Relaxed structures from a DFT study of the recoil ejection of Cl from the surface of a rearranged form of amorphous Si3N4 with NH2 and NH, then modified (added HCl: 3.4 per nm²)

They can include metastable forms, forms that only their symmetry keeps from distorting, and reference structures, such as a clean host or a free molecule. Many lattices were held, and may come from another functional. Learned potentials proposed many of the starting structures, and made any amorphous part.

A slab (4 Cl, 32 H, 46 N and 31 Si atoms), relaxed in r2SCAN with the first 39 atoms held:
113
Lattice="10.7284 0 0 0.5929 10.8538 0 0 0 24" pbc="T T F"
H 2.188 4.547 2
H 5.754 2.33 2.18
H 10.494 4.261 2.169
H 3.997 7.335 2.398
H 6.981 8.052 2.417
H 3.483 2.948 2.589
H 6.258 10.457 2.727
H 5.228 4.859 2.786
Si 1.007 4.577 2.898
H 1.956 8.568 3.009
H 10.335 1.802 3.178
N 3.734 6.919 3.282
Si 5.192 1.868 3.478
N 3.711 2.662 3.536
N 8.811 6.255 3.483
H 2.967 10.382 3.474
N 5.474 0.144 3.553
H 8.732 0.884 3.605
H 11.187 8.916 3.608
N 0.959 6.191 3.706
Si 7.428 7.49 3.714
N 8.138 0.096 3.828
Si 4.791 5.75 3.882
Si 2.231 7.385 3.867
N 10.335 8.554 4.019
N 1.193 3.546 4.276
Si 10.277 6.88 4.401
N 3.258 10.443 4.433
Si 10.619 2.415 4.501
N 6.178 6.616 4.522
Si 6.697 0.455 4.707
N 6.376 2.136 4.839
Si 2.889 3.427 4.774
Si 9.291 9.658 4.783
Si 8.696 4.95 4.914
N 7.897 8.588 4.904
N 9.094 3.269 4.985
N 3.942 4.813 5.137
N 2.371 7.853 5.543
Si 2.055 0.783 5.514
N 0.391 1.19 5.483
Si 7.567 2.96 5.808
N 9.865 5.913 5.782
Si 3.3 9.305 5.757
N 3.005 2.159 5.928
N 7.295 4.695 5.948
Si 6.468 6.205 6.227
Si 6.702 8.967 6.153
N 4.933 8.927 6.288
N 7.202 10.633 6.305
N 9.85 10.224 6.464
N 2.336 10.412 6.737
Si 0.074 0.119 6.814
Si 4.023 5 6.854
N 8.212 2.005 7.158
N 5.039 6.297 7.215
Si 1.976 7 7.161
N 7.14 7.6 7.155
Si 7.958 0.254 7.283
H 5.25 0.521 7.315
N 2.389 5.267 7.331
Si 10.099 5.576 7.425
Si 3.689 2.23 7.507
N 4.69 3.599 7.545
N 10.65 3.931 7.816
Si 4.719 7.959 7.752
N 4.499 0.825 7.945
N 0.409 6.883 7.909
Si 9.602 2.512 8.182
N 3.026 7.933 8.171
N 10.653 1.09 8.274
Si 1.579 4.059 8.308
N 8.728 5.746 8.41
N 2.326 2.51 8.532
H 4.968 3.791 8.527
Si 7.801 7.151 8.705
N 8.089 10.844 8.925
H 8.503 4.947 8.998
N 5.267 9.065 9.022
Si 1.405 1.218 9.231
H 7.038 0.834 9.27
Si 10.569 7.729 9.309
N 8.942 8.312 9.299
Si 4.718 10.688 9.252
Si 2.529 9.014 9.439
N 0.849 9.076 9.423
N 3.006 10.664 9.442
N 8.854 2.835 9.699
H 7.849 2.892 9.816
H 6.011 5.953 9.84
H 5.609 8.575 9.848
N 6.652 6.753 9.886
N 1.675 4.63 10.026
Si 8.573 9.756 10.137
H 11.188 9.774 10.074
H 2.699 4.722 10.294
H 1.119 5.487 10.294
H 9.353 3.273 10.463
H 1.311 3.844 10.591
H 9.201 0.727 10.745
Cl 4.693 4.378 10.666
N 0.958 1.85 10.796
N 10.752 6.756 10.754
H 6.834 6.97 10.857
Cl 4.837 0.72 10.97
N 9.798 10.597 11.02
H 9.895 6.402 11.167
H 0.293 1.279 11.31
Cl 3.123 8.171 11.263
H 1.796 1.904 11.381
H 0.583 7.208 11.476
Cl 7.36 9.185 11.735
H 9.779 10.505 12.03
